DFT results

At the binary-encounter-Bethe (BEB) theory on Hartree-Fock orbitals with an ωB97M-V threshold level, gaseous SiFBrI2 (name: bromofluorodiiodosilane) (remark: not checked against measurements) shows a maximum total EI cross section of 16.6 Å² and an electron energy at which the ionization cross section peaks of 62 eV.

At the HSE06 on r2SCAN geometries level, an O atom (bonded to 4 In; 2.91 Å from the defect) at an O vacancy holding one H (charge -1; as H on metal; the missing O was bonded to 3 In and 1 Zn; nearest metals Zn at 1.8 Å, In at 2.2 Å, In at 2.7 Å, In at 2.8 Å and In at 3.4 Å) in In-Ga-Zn oxide (amorphous, 2:1:1 metal atomic ratio) (remark: such values missed their lab check; a learned potential made the glass; it may ionize in a larger cell; metals trap two of the electrons, and in HSE06 such forms are almost never as stable as charge +1) shows a ¹⁷O quadrupole coupling constant (C_Q) of 2.61 MHz.

At the harmonic transition-state theory on r2SCAN+rVV10//rev-vdW-DF2 level, the reaction Ru(dmbd)* → Ru* + dmbd* on Ru(10-15) (dmbd: 2,3-dimethylbutadiene) (remark: the same calculation in rev-vdW-DF2 missed its lab check on barriers) shows a base-10 logarithm of the forward reaction rate constant in s⁻¹ at 200 °C of 8.1, a base-10 logarithm of the forward reaction rate constant in s⁻¹ at 300 °C of 9.0, a base-10 logarithm of the forward reaction rate constant in s⁻¹ at 400 °C of 9.5 and a base-10 logarithm of the per-site reverse rate constant in s⁻¹ at 300 °C and unit coverages of 7.5.

According to HSE06, monoclinic Hf0.5Zr0.5O2, space group P21/c, doped with nickel (6.25% of cation sites) and containing 3.12% compensating oxygen vacancies (zero stress, one Hf15Zr15Ni2O62 special quasirandom structure (SQS)) (remark: not checked against measurements) has an average high-frequency dielectric constant ε_∞ of 4.32.

At the HSE06 on r2SCAN geometries level, a Zn atom (bonded to 4 O; 3.56 Å from the defect) at an O vacancy holding one H (charge -1; as H on metal; the missing O was bonded to 4 Zn; nearest metals Zn at 1.8 Å, Zn at 1.8 Å, Zn at 2.2 Å, Zn at 2.7 Å and Zn at 3.3 Å) in amorphous Ga-Zn oxide (Ga:Zn = 1:5) (remark: such values missed their lab check; a learned potential made the glass; metals trap two of the electrons, and in HSE06 such forms are almost never as stable as charge +1) shows an electric quadrupole interaction constant C_Q(⁶⁷Zn) of 36.2 MHz.

At the r2SCAN level, the complex formed by a vacancy on the O sublattice and Al substituting for Si in quartz (silica) (space group P3221) (charge -1, atom: Al with 3 O at 1.73 to 1.75 Å and 1 Si at 2.51 Å, part of the defect) shows a ground-state q_Bader(Al) of 2.39 e.

According to PBE0-D3(BJ)//ωB97X-D3(BJ), the gas-phase dissociative electron attachment e⁻ + P(CF3)3 → P(CF3)2 + CF3⁻ (remark: not checked against measurements) has an E_th (thermochemical, 0 K) of 1.26 eV.

At the PBEsol level, C15 Al2Sc (space group Fd-3m) (remark: not checked against measurements) shows an A_FS (sum of spin-up and spin-down) of 22.1 Å⁻², a ⟨v_F⟩ of 4.44 ×10⁵ m/s and a N(E_F) of 0.624 states/(eV atom).

At the r2SCAN + Boltzmann transport with a constant mean free path level, CaPd3O4 (space group Pm-3n) (r2SCAN structure) (remark: this method missed its lab check; it has a gap, or nearly one, in some functional, so may be no metal; the bands' parts of the mean Hall coefficient nearly cancel, so unequal scattering could change even its sign) shows a Hall carrier concentration n_H at 295 K (from the magnitude of the mean R_H) of 8.80 ×10²² cm⁻³ and a μ_H(295 K) per nm of mean free path of 0.0649 cm² V⁻¹ s⁻¹.

According to PBEsol, a single Rh adatom on Si(111), with one CH3 on each top Si atom (unreacted with the surface) (remark: the same calculation in r2SCAN+rVV10 missed its lab check; may include a change of the surface itself; an atom lies within the surface) has an adsorption energy relative to the isolated gas-phase atom (positive = exothermic) of 5.94 eV.

According to r2SCAN+rVV10, W monovacancy in a free-standing WSi2N4 monolayer (remark: such values missed their lab check) has a charge-state transition level (0/-1) referenced to the VBM of 0.99 eV, a charge-state transition level (0/-1) under the CBM of 1.25 eV, a Fermi-level position of the 0/-1 charge-state transition, with the vacuum level as zero of -4.23 eV, a charge-state transition level (-1/-2) referenced to the VBM of 1.91 eV, a charge-state transition level (-1/-2) under the CBM of 0.34 eV and a Fermi-level position of the -1/-2 charge-state transition, with the vacuum level as zero of -3.31 eV.

At the PBEsol + a Boltzmann size-effect model level, fcc iridium (single-crystalline, specularity parameter p = 0, average over crystal orientations) shows a ρ_film (5 nm, 295 K) of 7.77 micro-ohm cm, a ρ_film (10 nm, 295 K) of 6.02 micro-ohm cm, a ρ_film (20 nm, 295 K) of 5.10 micro-ohm cm and a ρ_film (50 nm, 295 K) of 4.57 micro-ohm cm.

According to rev-vdW-DF2, an ordered monolayer of the phosphonic acid C10H6F17O3P (R-PO(OH)2 → RPO3H* + ½ H2, R = 1H,1H,2H,2H-perfluorodecyl) on bare Cu(111) (3.04 molecules per nm², 1 per cell) has a number of gauche torsions along the tails, N_g of 0 per cell, an average number of bonds to the surface of 3 per molecule and a bond length ⟨r(O_mol–Cu_surf)⟩ of 2.17 Å.

According to r2SCAN+rVV10 with PBEsol's Born charges and ε∞, Gd-doped, O-deficient anatase TiO2 (2 Gd_Ti + 1 V_O in 8 f.u.) (lowest-energy configuration found, relaxed to zero stress, space group P1, parent anatase axes with a ≤ b, single domain at 0 K and constant strain) (remark: this method missed its lab check; the anatase cell is probably only metastable; the anatase cell is partly reconstructed) has a large-signal ε_r (E ∥ c, ±1 MV/cm) of 25.5, a field-induced polarization at 1 MV/cm along c (stiffer field polarity) of 2.17 μC cm⁻², an energy-storage density W at E = 1 MV/cm (E ∥ c, stiffer polarity) of 1.08 J/cm³, a field-induced polarization at 1 MV/cm along c (softer field polarity) of 2.18 μC cm⁻² and an energy storage density at 1 MV/cm in the softer direction along the c axis of 1.10 J/cm³.

According to r2SCAN + defect scattering theory, Mo substituting for Ru in ruthenium aluminide (RuAl) (space group Pm-3m) (remark: not checked against measurements) has a Δρ_0/c in the dilute limit of 5.81 μΩ cm per at.%.

At the r2SCAN level, an O atom (bonded to 1 In, 1 Ga and 1 Zn; 2.54 Å from the defect) at interstitial H (charge -1; as H on metal; nearest metals Ga at 1.6 Å, Zn at 1.7 Å, Ga at 2.5 Å, Ga at 3.0 Å and In at 3.0 Å) in amorphous In-Ga-Zn oxide (In:Ga:Zn = 2:3:1) (remark: such values missed their lab check; a learned potential made the glass; usually not the lowest form at this charge; includes a lasting rearrangement of the glass) shows a ¹⁷O quadrupole coupling constant (C_Q) of 4.88 MHz and an asymmetry parameter η of the electric field gradient tensor of 0.43.

At the r2SCAN level, interfacial S in the Rh(111)/Ta-TaN(0001) coincidence interface (Ta-terminated TaN, WC structure type) (1 solute per 1.00 nm², 16:13 surface unit cell match, twist angle 13.9°, TaN strain 1.5% and 1.5%) (remark: this method missed its lab check; an idealized interface, with no sites tried inside the TaN; the host has moments that may be an artifact; the conductor would break within itself first) shows a Rice-Wang strengthening energy per solute atom (positive = strengthening, negative = embrittling), solute remaining on the Rh surface of -2.84 eV and a change in work of separation per unit area (solute on the Rh fracture surface) of -0.45 J/m².

According to rev-vdW-DF2//r2SCAN+rVV10, the reaction MoCl5 → MoCl4* + Cl* at a full inhibitor layer of butylphosphonic acid (bound by BuPO3H2 → PC4H10O3* + ½ H2; 5.9 per nm²) on clean Mo(110) surface (A = 1.54 nm² per cell) (remark: not checked against measurements; from a constrained structure, not a true saddle; the adsorbed precursor is ionized, so this holds only at about one per cell) has an activation energy E_a referenced to the adsorbed state of 7.95 eV.

According to rev-vdW-DF2 with HSE06 band edges, Gd substituting for C in beta-silicon carbide (chemical potentials referenced to the elemental phases) (remark: not converged with the cell's size; the guest's 4f shell is frozen; not checked against measurements) has an energy of defect formation with the Fermi level at the gap centre of 8.90 eV and a favored charge state for the Fermi level at the gap center of 2 e.

At the PBEsol level, HfO2:Ti (6.25 cat%) in the monoclinic P21/c phase (in-plane lattice fixed to the polar phase's (001) plane at +3% biaxial strain, most stable orientation of this phase, one Hf30Ti2O64 special quasirandom structure) (remark: not checked against measurements) shows a shortest lattice parameter of the pseudocubic cell of 5.058 Å, a middle pseudocubic lattice parameter of 5.148 Å and a largest of the three pseudocubic cell lengths of 5.375 Å.

At the harmonic transition-state theory on RPBE//rev-vdW-DF2 level, NH2NH* → NHNH* + H* on the Mo/N-terminated β-Mo2N(001) surface shows a base-10 logarithm of the forward reaction rate constant in s⁻¹ at 200 °C of 5.3, a base-10 logarithm of the forward reaction rate constant in s⁻¹ at 300 °C of 6.6, a base-10 logarithm of the forward reaction rate constant in s⁻¹ at 400 °C of 7.6 and a base-10 logarithm of the per-site reverse rate constant in s⁻¹ at 300 °C and unit coverages of -0.2.

At the HISS level, C substituting for O in monoclinic hafnia (at the O site with 3 Hf neighbors (average distance 2.08 Å), spin moment 1 μB in the +3 charge state and 0 μB in the +2 charge state) (remark: it has rearranged away from the named sites; one charge is never the lowest (negative U); the spin is unsure; the host also self-traps holes; such barriers missed their lab check, and real ones can be far lower) shows a hole capture barrier E_b (classical, CCD, initial charge state q = +2) of 1.05 eV and an E_b (Marcus), hole capture, q = +2 of 1.13 eV.

According to ωB97X-D3(BJ), the gas-phase oxidative addition Ru(CH2CHCHCH2)(CO)2 + SiH2Cl2 → RuH(CH2CHCHCH2)(SiHCl2)(CO)2 (remark: a species has a lower, rearranged form; the path may end in a higher isomer of the product) has a Hirshfeld charge on Ru in the product of 0.25 e.

At the r2SCAN+rVV10 level, a free-standing (101) slab of polar orthorhombic (Pca21) Hf0.5Zr0.5O2 with 8 cation layers (polar along c, Hf and Zr ordered in alternate layers, positive face carrying 1 extra OH⁻ and negative face 1 extra H⁺ per 37 Å²) (remark: not checked against measurements) shows an interlayer spacing between cation layers 1 and 2 (numbered from the positively polarized surface) of 1.648 Å, an interlayer spacing between cation layers 2 and 3 (numbered from the positively polarized surface) of 1.840 Å, an interlayer spacing between cation layers 3 and 4 (numbered from the positively polarized surface) of 1.823 Å, an interlayer spacing between cation layers 4 and 5 (numbered from the positively polarized surface) of 1.824 Å, an interlayer spacing between cation layers 5 and 6 (numbered from the positively polarized surface) of 1.785 Å and an interlayer spacing between cation layers 6 and 7 (numbered from the positively polarized surface) of 1.908 Å.